Q: What does r2SCAN give for BaPd4Bi2 (space group P42/mnm, #136)?
A: The unit cell dimension a is 8.655 Å and the c is 4.189 Å.

Task: estimate the r2SCAN result for an As substitutional on Ge (As_{Ge}) in BaPdSiGe2 (space group I4mm, #107) (1/10 substitution).
Answer: unit cell dimension a 4.552 Å, c 10.17 Å, average distance from the dopant site to its 4 nearest neighbors 2.622 Å and lattice volume change on a per-atom basis 0.077 %

Task: estimate the r2SCAN result for an Ir substitutional on Ru (Ir_{Ru}) in RuSn2 (space group I4/mcm, #140) (1/8 substitution).
Answer: unit cell dimension a 6.395 Å, c 5.769 Å, average distance from the dopant site to its 10 nearest neighbors 2.823 Å and lattice volume change on a per-atom basis 0.144 %

Q: What does r2SCAN give for an As substitutional on Te (As_{Te}) in Hg3Te2Cl2 (space group I213, #199) (1/8 substitution)?
A: The unit cell dimension a is 9.535 Å, the average distance from the dopant site to its 3 nearest neighbors is 2.526 Å and the lattice volume change on a per-atom basis is 1.402 %.